Calculated properties

Crystal & Symmetry & Method & Result \\
\hline
Sr3PbSe2S2 & I4/mmm & HSE06 & calculated direct band gap 2.10 eV; bandgap calculated with spin–orbit coupling (SOC) 1.34 eV; theoretical density 4.98 g cm⁻³; decomposition energy ΔE_d (compound minus competing phases) 21 meV atom⁻¹ \\
YInO₃ (yttrium indium oxide) & R3c & r2SCAN & calculated direct band gap 3.37 eV \\
LiBH₄ (lithium borohydride) & P2₁3 & HSE06 & calculated direct band gap 7.48 eV \\
Tl2CaF4 & Pbca & HSE06 & calculated direct band gap 4.81 eV; bandgap calculated with spin–orbit coupling (SOC) 4.61 eV \\